DFT results

With LDA on r2SCAN+rVV10 geometries, we obtain for a shorted capacitor of polar (Pca21) Hf0.5Zr0.5O2 (001) between Ta-ended TaN(111) electrodes (8 cation planes thick, ordered alloy, rock-salt TaN strained to fit the film, abrupt single-domain model, polarization counted from cubic fluorite, with 1/2 O added for each outermost cation at its top interface) (remark: not checked against measurements; an electrode reconstructed) a ΔΦ_Bn (mean of top and bottom interfaces, up minus down polarization) of -0.16 eV and an energy difference between polarization states (up minus down) of 0.36 J m-2. Calculations on a shorted capacitor of polar (Pca21) Hf0.5Zr0.5O2 (001) on Ti-ended TiN(111) and under Ta(110) (8 cation planes thick, ordered alloy, rock-salt TiN and bcc Ta strained to fit the film, abrupt single-domain model, polarization counted from cubic fluorite) with r2SCAN+rVV10 (remark: not checked against measurements) yield a ΔΦ_Bn (mean of top and bottom interfaces, up minus down polarization) of 0.64 eV, an energy difference between polarization states (up minus down) of -0.27 J m-2 and a top-electrode voltage that equalises the energies of the two polarisation states (to first order) of 0.25 V. With r2SCAN+rVV10, we obtain for the short-circuited Mo(110)/Pca2_1-Hf0.5Zr0.5O2(001)/Mo(110) heterostructure (8 cation planes thick, ordered alloy, bcc Mo strained to fit the film, abrupt single-domain model, polarization counted from cubic fluorite, with Hf in place of all the outermost cations at its top interface) (remark: not checked against measurements) a ΔΦ_Bn (mean of top and bottom interfaces, up minus down polarization) of -0.06 eV, an energy difference between polarization states (up minus down) of -0.02 J m-2 and a top-electrode voltage that equalises the energies of the two polarisation states (to first order) of 0.01 V. With TASK on r2SCAN+rVV10 geometries, we obtain for a shorted capacitor of polar (Pca21) Hf0.5Zr0.5O2 (001) between RuAl(110) electrodes (8 cation planes thick, ordered alloy, CsCl-type RuAl strained to fit the film, abrupt single-domain model, polarization counted from cubic fluorite, with 1/2 F added for each outermost cation at its top interface) (remark: not checked against measurements) a ΔΦ_Bn (mean of top and bottom interfaces, up minus down polarization) of 0.37 eV.